| formula | symmetry | system | method | remark | highest zone-center phonon frequency [cm⁻¹] |
|---|---|---|---|---|---|
| SrGa2 | P6/mmm | +1.5% uniaxial strain along [1-100] | DFT (PBEsol) | without LO-TO splitting | 222 |
| S₄Sc₅Sn | I4/m, No. 87 | - | PET-OMat-S (machine-learned potential) | without LO-TO splitting | 321 |